Simulation summary

## GaAs (space group F-43m), Mn on Ga's site at the Ga core of the Lomer edge dislocation, Burgers vector 1/2⟨110⟩, line along ⟨110⟩, glide plane (001), core structure: 5/7 ring, one defect per 16.0 Å of line
r²SCAN results
remark: this method missed its lab check in Si; may be much too strong, as the cell's other dislocations add to the shear; the clean dislocation would itself be charged; includes the potential of a charged line, which depends on the cell; the crystal between the cell's cores is strongly sheared
binding energy to the dislocation (positive if they attract, charge -1): 0.26 eV